According to PBE0, an Y–Sr defect pair (Y_Zr–Sr_Hf) in ordered Hf0.5Zr0.5O2 [Pc, no. 7] (an ordered alloy) (remark: the host may rearrange around Sr_Hf–Y_Zr(0)) has a transition level above valence band (0/-1) of 1.20 eV.
At the r2SCAN with HSE06 band edges level, a Sn monovacancy in stannite-type Cu2CdSnSe4 shows a zero phonon line (hole capture at charge +1) of 0.33 eV, a relaxation energy (hole capture at charge +1) of 0.11 eV, a mean phonon energy (hole capture at charge +1) of 14 meV, a lower bound on the Huang Rhys factor (hole capture at charge +1) of 7.9, a classical barrier to nonradiative capture (hole capture at charge +1) of 0.10 eV and an emission peak if radiative (hole capture at charge +1) of 0.22 eV.
According to HSE06 hybrid DFT, a vacancy–N defect pair (V_Mo–N_S) in 2H-MoS2 [P63/mmc, no. 194] (remark: N_S–v_Mo can rearrange into a lower defect) has a binding energy (positive if they attract) (Fermi level at the valence band's top) of 0.63 eV and a binding energy (positive if they attract) (between neutral defects) of 0.63 eV.
At the HSE06 hybrid DFT level, an ordered Hg0.5Cd0.5Te(100) slab [P-4m2, no. 115] (a half-occupied layer of HgTe termination above CdTe, from the bulk band edges) shows an electron affinity of 4.82 eV.